Computed values

B3LYP run on gallium aluminum nitride (GaAlN2) (R3m, No. 160) finished: calculated direct band gap = 4.484 eV
HISS run on copper mercury indium selenide (CuHg2InSe4) (I-4, No. 82), +1% biaxial strain in the (001) plane finished: calculated direct band gap = 0.674 eV, elastic strain energy = 1.137 meV/atom, mean in-plane normal stress in the tension-positive convention = 0.667 GPa